Relaxed structures from a DFT study of interstitial Cu at the Ga core of the 30° Shockley partial in GaSb (F-43m)

They can include metastable forms and reference structures, such as a clean host or a free molecule. Learned potentials proposed many of the starting structures, and made any amorphous part.

The defect in the dipole's cell (CuGa288Sb288, charge +3), relaxed in r2SCAN:
577
Lattice="23.1983 -21.2788 1.0439 21.9976 21.2788 -0.9209 0 0 17.3492" pbc="T T T"
Sb 13.519 10.165 -0.389
Ga 16.042 11.041 -0.25
Ga 31.074 11.066 -0.305
Sb 18.604 6.635 -0.197
Sb 26.126 6.63 -0.158
Ga 21.111 7.513 -0.161
Ga 28.614 7.52 -0.22
Sb 21.084 10.167 -0.178
Sb 28.589 10.166 -0.224
Ga 23.589 11.049 -0.171
Sb 16.071 13.711 -0.228
Ga 26.091 14.589 -0.166
Sb 23.704 3.086 -0.072
Ga 18.67 3.982 -0.123
Ga 26.19 3.98 -0.103
Sb 23.591 13.704 -0.137
Ga 18.594 14.589 -0.148
Sb 26.118 17.243 -0.09
Sb 18.653 17.251 -0.064
Ga 21.18 18.154 -0.032
Sb 21.349 -0.448 0.082
Ga 16.462 0.447 0.062
Ga 23.837 0.437 0.067
Sb 14.019 -0.484 0.151
Ga 14.038 -3.145 0.304
Ga 29.054 -3.101 0.256
Sb 34.21 -3.909 0.405
Ga 11.61 -6.822 0.5
Ga 34.199 -6.603 0.531
Sb 11.628 -4.212 0.508
Sb 9.081 -7.582 0.644
Ga 6.607 -3.131 0.77
Ga 36.759 -3.139 0.856
Sb 6.646 -0.455 0.93
Ga 4.21 0.479 1.04
Sb 37.084 -0.474 1.187
Sb 44.581 -0.458 1.183
Ga 42.108 0.458 1.24
Sb 4.568 3.118 1.3
Ga 7.125 3.98 1.373
Sb 7.18 6.641 1.478
Ga 37.384 4.111 1.559
Sb 37.374 6.737 1.632
Ga 34.853 0.729 1.707
Ga 9.717 7.481 1.694
Sb 12.361 3.039 1.831
Sb 34.874 3.314 1.777
Ga 32.362 7.565 1.81
Sb 32.348 10.204 1.837
Ga 12.255 11.061 1.755
Sb 14.812 6.627 1.864
Sb 29.883 6.658 1.944
Sb 17.312 10.17 1.931
Sb 10.365 -0.675 2.001
Ga 14.867 3.967 1.95
Ga 29.917 4.013 1.981
Sb 22.37 6.627 2.017
Ga 17.328 7.509 1.956
Ga 24.867 7.511 2.008
Sb 24.839 10.162 1.994
Ga 19.826 11.049 1.987
Ga 27.335 11.043 1.953
Sb 19.842 13.708 2.021
Sb 27.331 13.691 1.983
Ga 22.352 14.594 2.042
Sb 19.941 3.091 2.069
Sb 27.453 3.093 2.072
Ga 22.438 3.975 2.082
Sb 22.402 17.251 2.127
Ga 24.91 18.151 2.106
Sb 25.147 -0.452 2.229
Sb 32.594 -0.448 2.2
Ga 20.098 0.443 2.247
Ga 27.637 0.445 2.188
Ga 22.782 -17.259 2.34
Sb 17.613 -0.451 2.291
Ga 12.735 0.433 2.263
Sb 20.272 -18.159 2.364
Sb 22.839 -14.605 2.423
Ga 25.353 -13.725 2.438
Ga 22.837 -6.637 2.441
Sb 22.774 -3.984 2.374
Ga 17.756 -3.102 2.396
Ga 25.274 -3.104 2.379
Ga 17.877 -13.683 2.478
Sb 25.372 -11.066 2.472
Sb 17.863 -11.04 2.513
Ga 20.364 -10.165 2.469
Ga 27.889 -10.195 2.52
Sb 20.335 -7.515 2.455
Sb 27.879 -7.532 2.497
Ga 15.318 -6.657 2.534
Sb 15.275 -4.005 2.481
Sb 30.334 -3.991 2.468
Ga 32.843 -3.103 2.495
Ga 30.396 -6.659 2.569
Ga 10.336 -3.263 2.613
Sb 32.939 -11.115 2.687
Ga 12.852 -10.21 2.657
Sb 12.837 -7.572 2.692
Sb 35.48 -7.529 2.732
Ga 7.824 -6.711 2.825
Sb 7.84 -4.07 2.884
Ga 38.008 -6.682 2.978
Sb 38.051 -4.004 3.032
Ga 8.108 0.449 2.989
Ga 40.604 -3.127 3.154
Sb 3.046 -0.461 3.214
Ga 0.577 0.459 3.276
Sb 40.805 -0.459 3.38
Ga 38.351 0.511 3.368
Sb 8.434 3.062 3.528
Sb 38.537 3.154 3.71
Ga 36.131 7.57 3.834
Ga 11.001 3.872 3.924
Sb 10.996 6.563 3.895
Ga 33.571 4.12 3.965
Sb 33.62 6.745 3.981
Ga 13.516 7.482 4.007
Sb 13.519 10.163 3.953
Ga 31.089 11.064 4.021
Sb 18.598 6.627 4.141
Ga 28.621 7.529 4.119
Sb 28.596 10.176 4.111
Ga 16.04 11.044 4.087
Sb 16.065 13.717 4.115
Sb 16.152 3.086 4.162
Sb 31.153 3.142 4.173
Ga 18.664 3.971 4.217
Ga 26.191 3.982 4.234
Sb 26.133 6.632 4.174
Ga 21.106 7.509 4.177
Sb 21.086 10.165 4.157
Ga 23.591 11.05 4.165
Sb 23.603 13.707 4.197
Ga 18.588 14.593 4.19
Ga 26.107 14.596 4.168
Sb 26.156 17.253 4.243
Ga 31.313 0.508 4.324
Sb 23.708 3.088 4.26
Sb 18.637 17.256 4.279
Ga 21.16 18.154 4.304
Sb 21.395 -0.451 4.401
Sb 28.861 -0.457 4.407
Ga 16.296 0.442 4.429
Ga 23.877 0.44 4.381
Sb 24.004 -18.16 4.502
Ga 26.528 -17.263 4.521
Ga 21.51 -3.102 4.532
Sb 13.795 -0.479 4.543
Ga 19.057 -17.251 4.554
Sb 19.089 -14.597 4.635
Sb 26.597 -14.608 4.611
Ga 21.597 -13.714 4.601
Sb 21.605 -11.059 4.636
Ga 24.114 -10.181 4.637
Sb 24.094 -7.524 4.62
Ga 19.08 -6.642 4.625
Sb 19.02 -3.991 4.562
Sb 26.545 -3.994 4.574
Ga 14.011 -3.126 4.643
Ga 29.052 -3.109 4.607
Ga 29.122 -13.738 4.68
Sb 29.152 -11.073 4.705
Ga 16.612 -10.175 4.695
Sb 16.585 -7.529 4.687
Ga 26.605 -6.652 4.65
Sb 34.175 -3.996 4.725
Sb 14.121 -11.078 4.79
Ga 31.679 -10.213 4.831
Sb 31.677 -7.529 4.778
Ga 11.547 -6.646 4.845
Ga 34.229 -6.733 4.912
Sb 11.524 -3.979 4.858
Sb 9.073 -7.57 4.976
Ga 6.669 -3.145 5.1
Ga 36.831 -3.178 5.233
Sb 6.913 -0.48 5.205
Ga 4.415 0.45 5.33
Sb 44.481 -0.455 5.528
Sb 37.16 -0.428 5.621
Ga 42.004 0.47 5.603
Sb 4.597 3.106 5.626
Ga 7.141 3.972 5.691
Cu 34.834 -1.695 5.792
Sb 7.191 6.636 5.804
Ga 37.39 4.106 5.93
Sb 37.373 6.735 5.994
Ga 9.724 7.479 6.025
Ga 34.852 0.797 6.124
Ga 12.259 11.051 6.102
Sb 12.324 3.02 6.188
Sb 34.862 3.367 6.158
Sb 14.8 6.61 6.207
Ga 32.352 7.574 6.176
Sb 32.344 10.21 6.176
Ga 14.849 3.944 6.295
Sb 29.875 6.659 6.287
Ga 17.32 7.499 6.293
Ga 24.87 7.508 6.343
Sb 17.31 10.162 6.264
Sb 24.839 10.159 6.329
Ga 19.825 11.044 6.321
Ga 27.335 11.038 6.291
Sb 27.325 13.685 6.326
Sb 19.947 3.09 6.404
Sb 27.436 3.093 6.415
Ga 22.443 3.974 6.418
Ga 29.898 4.014 6.351
Sb 22.373 6.626 6.351
Sb 19.845 13.704 6.352
Ga 22.356 14.595 6.371
Sb 22.409 17.252 6.449
Ga 24.917 18.157 6.427
Ga 20.125 0.442 6.542
Sb 17.646 -0.456 6.561
Sb 25.106 -0.459 6.578
Sb 32.555 -0.438 6.567
Ga 27.581 0.445 6.553
Sb 20.251 -18.154 6.715
Ga 22.769 -17.258 6.681
Sb 22.767 -3.988 6.716
Ga 17.758 -3.107 6.719
Ga 25.266 -3.109 6.722
Sb 22.831 -14.604 6.764
Ga 17.877 -13.685 6.824
Ga 25.344 -13.719 6.778
Sb 25.37 -11.062 6.81
Ga 20.362 -10.167 6.811
Sb 20.331 -7.517 6.799
Sb 27.879 -7.528 6.837
Ga 22.832 -6.641 6.783
Sb 15.278 -4.01 6.799
Sb 30.338 -3.985 6.825
Ga 12.573 0.417 6.763
Sb 17.861 -11.042 6.858
Ga 27.888 -10.192 6.864
Ga 15.323 -6.661 6.858
Ga 30.399 -6.659 6.929
Ga 32.874 -3.169 6.921
Sb 32.941 -11.118 7.028
Ga 12.851 -10.215 6.958
Sb 12.84 -7.578 6.954
Sb 35.491 -7.544 7.129
Ga 10.308 -3.259 7.137
Ga 7.819 -6.723 7.169
Ga 38.017 -6.674 7.328
Sb 7.818 -4.085 7.256
Sb 38.054 -4.001 7.445
Ga 40.599 -3.118 7.502
Sb 3.091 -0.452 7.465
Ga 0.614 0.46 7.54
Ga 7.941 0.475 7.491
Sb 10.293 -0.669 7.748
Sb 40.741 -0.447 7.762
Sb 8.396 3.084 7.884
Ga 38.275 0.532 7.97
Sb 38.524 3.177 8.098
Sb 10.986 6.57 8.238
Ga 36.112 7.595 8.19
Ga 10.98 3.884 8.273
Sb 33.612 6.733 8.331
Ga 13.512 7.481 8.348
Sb 13.522 10.159 8.298
Ga 33.58 4.101 8.402
Ga 16.045 11.038 8.422
Ga 31.074 11.066 8.357
Sb 16.172 3.082 8.498
Sb 31.15 3.131 8.516
Sb 18.605 6.633 8.476
Sb 26.125 6.628 8.515
Ga 21.113 7.511 8.512
Ga 28.613 7.52 8.466
Sb 21.086 10.166 8.494
Sb 28.589 10.166 8.45
Ga 23.59 11.048 8.502
Sb 16.077 13.707 8.453
Sb 23.592 13.704 8.535
Ga 18.599 14.59 8.522
Ga 26.092 14.589 8.505
Sb 23.701 3.085 8.602
Ga 18.672 3.98 8.55
Ga 26.186 3.979 8.584
Sb 26.118 17.243 8.581
Sb 18.661 17.251 8.606
Ga 21.184 18.154 8.634
Sb 21.347 -0.45 8.749
Sb 28.839 -0.463 8.732
Ga 16.465 0.446 8.736
Ga 23.835 0.435 8.731
Sb 24.012 -18.161 8.828
Ga 26.537 -17.267 8.844
Sb 14.021 -0.484 8.825
Ga 31.286 0.497 8.764
Ga 19.044 -17.244 8.909
Sb 26.601 -14.611 8.938
Ga 21.594 -13.714 8.944
Sb 19.006 -3.985 8.901
Sb 26.542 -3.998 8.91
Ga 21.498 -3.1 8.87
Sb 19.088 -14.593 8.982
Ga 29.129 -13.748 9.011
Sb 21.606 -11.06 8.975
Sb 29.155 -11.08 9.042
Ga 16.6 -10.171 9.037
Ga 24.113 -10.182 8.977
Sb 16.57 -7.523 9.028
Sb 24.093 -7.527 8.958
Ga 26.601 -6.654 8.991
Ga 19.067 -6.637 8.965
Ga 14.038 -3.145 8.977
Ga 29.047 -3.111 8.971
Sb 14.099 -11.043 9.131
Sb 31.685 -7.528 9.124
Ga 31.679 -10.209 9.17
Ga 11.61 -6.824 9.172
Ga 34.202 -6.615 9.242
Sb 11.628 -4.212 9.18
Sb 34.239 -3.923 9.157
Sb 9.08 -7.582 9.31
Ga 6.607 -3.131 9.441
Ga 36.782 -3.044 9.602
Sb 6.647 -0.455 9.596
Ga 4.212 0.479 9.703
Sb 44.582 -0.457 9.832
Ga 42.11 0.459 9.898
Sb 4.569 3.117 9.972
Ga 7.126 3.98 10.046
Sb 36.906 -0.391 10.057
Sb 7.181 6.641 10.153
Ga 37.315 4.096 10.303
Sb 37.36 6.724 10.334
Ga 9.718 7.482 10.369
Ga 12.256 11.069 10.436
Sb 12.362 3.038 10.506
Sb 34.836 3.245 10.527
Sb 14.814 6.624 10.541
Ga 32.339 7.604 10.503
Sb 32.337 10.233 10.51
Ga 14.869 3.966 10.626
Sb 29.877 6.651 10.624
Ga 17.33 7.507 10.629
Sb 17.315 10.167 10.604
Ga 27.335 11.045 10.628
Sb 10.364 -0.675 10.674
Sb 19.942 3.091 10.745
Ga 29.919 4 10.714
Sb 22.371 6.627 10.691
Ga 24.869 7.51 10.684
Sb 24.839 10.162 10.668
Ga 19.828 11.048 10.66
Sb 19.845 13.707 10.694
Sb 27.329 13.693 10.656
Ga 22.354 14.594 10.714
Sb 27.447 3.093 10.756
Ga 22.439 3.974 10.759
Sb 22.403 17.251 10.796
Ga 24.911 18.15 10.777
Sb 25.109 -0.458 10.907
Sb 32.524 -0.451 10.892
Ga 12.735 0.431 10.937
Ga 20.105 0.444 10.921
Ga 27.583 0.444 10.891
Sb 20.271 -18.16 11.046
Ga 22.779 -17.26 11.013
Sb 22.766 -3.989 11.049
Sb 17.618 -0.449 10.965
Sb 22.839 -14.607 11.099
Ga 25.351 -13.727 11.113
Sb 25.369 -11.07 11.148
Ga 20.359 -10.169 11.146
Sb 20.33 -7.519 11.13
Ga 22.831 -6.641 11.117
Ga 17.757 -3.101 11.07
Ga 25.264 -3.109 11.059
Ga 17.86 -13.688 11.166
Sb 17.858 -11.044 11.192
Ga 27.884 -10.198 11.198
Sb 27.871 -7.539 11.175
Ga 15.318 -6.653 11.208
Sb 15.276 -4.002 11.155
Sb 30.341 -3.998 11.169
Ga 32.843 -3.082 11.231
Ga 12.85 -10.203 11.336
Ga 30.383 -6.66 11.262
Ga 10.335 -3.263 11.286
Ga 34.805 0.731 11.344
Sb 32.941 -11.115 11.366
Sb 12.837 -7.566 11.366
Sb 35.482 -7.527 11.435
Ga 7.824 -6.712 11.495
Ga 38.011 -6.671 11.649
Sb 7.839 -4.071 11.556
Sb 38.076 -4.006 11.73
Ga 8.103 0.447 11.662
Ga 40.622 -3.127 11.826
Sb 3.053 -0.461 11.875
Ga 0.587 0.459 11.931
Sb 40.887 -0.47 12.048
Ga 38.432 0.416 12.129
Sb 8.432 3.06 12.202
Sb 38.549 3.1 12.39
Ga 36.11 7.588 12.519
Ga 11 3.871 12.598
Sb 10.995 6.562 12.57
Sb 13.52 10.163 12.63
Ga 33.614 4.196 12.677
Sb 33.591 6.799 12.662
Ga 13.515 7.483 12.682
Ga 31.083 11.078 12.701
Sb 16.153 3.086 12.838
Sb 31.206 3.104 12.849
Sb 18.599 6.628 12.817
Ga 28.62 7.531 12.797
Sb 21.086 10.166 12.833
Sb 28.594 10.178 12.787
Ga 16.041 11.042 12.759
Ga 23.591 11.051 12.84
Sb 16.068 13.709 12.782
Ga 26.106 14.597 12.844
Sb 23.708 3.089 12.94
Ga 18.665 3.972 12.893
Ga 26.191 3.981 12.918
Sb 26.133 6.633 12.852
Ga 21.108 7.51 12.852
Sb 23.602 13.708 12.873
Ga 18.59 14.586 12.864
Sb 18.649 17.245 12.949
Sb 26.152 17.255 12.919
Ga 31.264 0.43 13.046
Ga 21.168 18.149 12.979
Sb 28.806 -0.458 13.09
Sb 21.393 -0.449 13.083
Ga 16.299 0.442 13.104
Ga 23.873 0.441 13.071
Sb 24.007 -18.16 13.172
Ga 19.034 -17.254 13.231
Ga 26.53 -17.263 13.193
Sb 19.02 -3.988 13.237
Sb 26.536 -4.001 13.248
Ga 21.509 -3.1 13.208
Sb 13.796 -0.477 13.218
Sb 19.093 -14.601 13.31
Sb 26.6 -14.608 13.285
Ga 21.595 -13.715 13.276
Sb 21.604 -11.061 13.31
Ga 24.111 -10.183 13.312
Sb 24.088 -7.528 13.295
Ga 26.596 -6.656 13.326
Ga 19.081 -6.638 13.301
Ga 14.012 -3.124 13.318
Ga 29.035 -3.104 13.293
Ga 29.124 -13.734 13.354
Sb 29.156 -11.07 13.379
Ga 16.611 -10.167 13.372
Sb 16.587 -7.522 13.363
Sb 31.695 -7.518 13.45
Sb 34.248 -3.897 13.447
Sb 14.123 -11.065 13.468
Ga 31.681 -10.197 13.505
Ga 11.546 -6.641 13.52
Sb 11.523 -3.975 13.533
Ga 34.212 -6.588 13.554
Sb 9.069 -7.559 13.653
Ga 6.667 -3.148 13.775
Ga 36.818 -3.094 13.892
Sb 6.907 -0.481 13.881
Ga 34.904 0.717 13.869
Ga 4.407 0.45 14.006
Sb 44.536 -0.463 14.199
Sb 37.192 -0.466 14.296
Ga 42.079 0.461 14.255
Sb 4.595 3.106 14.301
Ga 7.139 3.972 14.366
Sb 7.191 6.636 14.478
Ga 37.354 4.093 14.565
Sb 34.889 3.22 14.747
Sb 37.375 6.722 14.653
Ga 9.724 7.482 14.698
Ga 32.339 7.606 14.849
Ga 12.254 11.075 14.767
Sb 12.322 3.02 14.863
Sb 14.8 6.61 14.882
Sb 17.308 10.164 14.94
Sb 32.338 10.234 14.86
Ga 14.848 3.943 14.97
Ga 29.924 4.004 14.983
Sb 22.373 6.628 15.028
Sb 29.876 6.654 14.958
Ga 17.319 7.501 14.969
Ga 24.87 7.51 15.018
Sb 24.838 10.161 15.006
Ga 19.824 11.044 14.998
Ga 27.334 11.04 14.966
Sb 19.844 13.704 15.03
Sb 27.324 13.687 15.002
Ga 22.354 14.594 15.049
Sb 32.763 -0.374 15.125
Sb 19.946 3.092 15.081
Sb 27.453 3.094 15.091
Ga 22.442 3.976 15.095
Sb 22.407 17.252 15.129
Ga 24.916 18.157 15.107
Sb 17.646 -0.454 15.239
Ga 20.124 0.444 15.224
Ga 27.583 0.445 15.247
Sb 25.107 -0.455 15.272
Sb 20.265 -18.157 15.376
Ga 22.773 -17.256 15.352
Sb 22.838 -14.603 15.436
Sb 22.766 -3.987 15.391
Ga 17.759 -3.105 15.395
Ga 25.263 -3.107 15.394
Ga 12.571 0.416 15.437
Ga 17.87 -13.685 15.49
Ga 25.348 -13.716 15.451
Sb 25.373 -11.06 15.484
Sb 17.863 -11.041 15.53
Ga 20.362 -10.166 15.485
Ga 27.889 -10.186 15.535
Sb 20.331 -7.516 15.474
Sb 27.884 -7.524 15.507
Ga 15.324 -6.656 15.533
Ga 22.832 -6.639 15.458
Sb 15.278 -4.006 15.475
Sb 30.368 -3.969 15.483
Ga 32.871 -3.019 15.509
Ga 12.849 -10.204 15.632
Sb 12.84 -7.569 15.63
Ga 30.4 -6.638 15.582
Sb 32.943 -11.115 15.697
Sb 35.476 -7.52 15.757
Ga 10.306 -3.259 15.813
Ga 7.818 -6.722 15.85
Sb 7.817 -4.085 15.935
Ga 38.008 -6.683 15.988
Sb 38.068 -4.019 16.062
Ga 40.608 -3.129 16.169
Sb 3.094 -0.452 16.152
Ga 0.619 0.459 16.232
Ga 7.935 0.473 16.168
Sb 10.289 -0.668 16.424
Sb 40.85 -0.466 16.416
Ga 38.414 0.509 16.446
Sb 8.394 3.084 16.558
Sb 38.548 3.155 16.709
Ga 36.118 7.599 16.833
Ga 10.978 3.884 16.947
Ga 33.616 4.08 16.919
Sb 10.985 6.57 16.911
Sb 33.628 6.719 16.971
Ga 13.509 7.485 17.019
Sb 16.17 3.083 17.173
Sb 31.18 3.137 17.166
Ga 31.414 0.498 17.259
Sb 28.93 -0.447 17.392
Sb 24.013 -18.16 17.503
Ga 26.537 -17.267 17.52
Ga 21.5 -3.099 17.546
Ga 19.053 -17.245 17.566
Sb 19.097 -14.593 17.644
Sb 26.602 -14.61 17.613
Ga 21.6 -13.711 17.613
Sb 21.611 -11.057 17.647
Ga 24.118 -10.177 17.65
Sb 24.1 -7.522 17.632
Ga 19.068 -6.635 17.64
Sb 19.007 -3.984 17.577
Sb 26.549 -3.988 17.579
Ga 29.129 -13.746 17.685
Sb 29.156 -11.078 17.713
Ga 16.603 -10.169 17.706
Sb 16.572 -7.521 17.702
Ga 26.61 -6.646 17.658
Sb 14.101 -11.039 17.8
Ga 31.68 -10.207 17.837
Sb 31.686 -7.525 17.778
